Computed values

According to ωB97M-V//r2SCAN+rVV10, the reaction Ru(EtCp)2 → Ru(EtCp)* + EtCp* (Ru(EtCp)2 = bis(ethylcyclopentadienyl)ruthenium) on hydroxylated m-HfO2(-111) (2.3 terminal OH/nm², 2.3 bridging OH/nm²) (slab cell with a surface area of 1.31 nm²) (remark: not checked against measurements) has a reaction energy (from the separated reactants to the adsorbed products, with the surface annealed) of 0.72 eV.